Compound & Functional & Result \\
\hline
Cu3Au(111) on ZrO2(100) (polar orthorhombic hafnia structure) & r²SCAN+rVV10 with HSE06 band edges & electron barrier 1.51 eV \\
CdSTe (Te content 18.75%)/Cd$_{0.625}$Mg$_{0.375}$S$_{0.3125}$Se$_{0.6875}$, coherently strained to (001)-oriented CdS$_{0.8125}$Te$_{0.1875}$ & HSE06 + SOC & electron barrier from the first layer into the second 0.297 eV; hole barrier from the first layer into the second 0.406 eV; calculated first layer's gap 1.533 eV; calculated second layer's gap 2.236 eV \\